{"compound": "TcClF3", "space_group": "P-1, #2", "method": "r2SCAN+rVV10", "largest atomic moment [μB]": 1.49, "magnetisation [T]": 0.00, "lead of parallel spins over the best other order [meV per magnetic atom]": -5.8}
{"compound": "FeGe2As", "space_group": "R3m, #160", "method": "r2SCAN", "density [g/cm³]": 5.12, "energy above competing phases [meV/atom]": 262, "cohesive energy [eV/atom]": 3.62, "states at Fermi level [per eV per atom]": 0.15}